Computed values

Ag1 F4 Mn1 (space group I4_1md) was studied in r2SCAN+U, where its Js equals 0.54 T.
Rb2PaF6 (space group P42/mnm) was studied in r²SCAN, where its Js equals 0.054 T.
Within r²SCAN, Au1 Ce1 In1 (space group P-62m) is found to have a Js of 0.18 T and a spin polarization at EF of 11 %.
Within r2SCAN+rVV10, RbZnUTe3 (space group P21/m) is found to have a Js of 0.16 T.
Fe4 Ge2 Lu1 (space group Pnnm) was studied in r²SCAN, where its Js equals 1.09 T and its spin polarization at EF equals -9 %.
Within r²SCAN, Ba3Ga3Si (space group Imm2) is found to have a Js of 0.019 T and a spin polarization at EF of -12 %.
Within r²SCAN, Sr4Ru6O18Cl (space group I23) is found to have a Js of 0.024 T and a spin polarization at EF of 12 %.
Within r²SCAN, TiFe6Al6 (space group Immm) is found to have a Js of 0.80 T and a spin polarization at EF of -16 %.
Within r²SCAN, F9 Li1 Rb3 Zn2 (space group P-3m1) is found to have a Js of 0.057 T and a spin polarization at EF of -100 %.
Within r2SCAN+U, langasite Ba3Fe3NbSi2O14 is found to have a Js of 0.17 T.
Fe2 Hf3 In3 (space group P-62m) was studied in r²SCAN, where its Js equals 0.19 T and its spin polarization at EF equals 1 %.
F6 Hg1 K1 Zn1 (space group P-31c) was studied in r²SCAN, where its Js equals 0.077 T and its spin polarization at EF equals -100 %.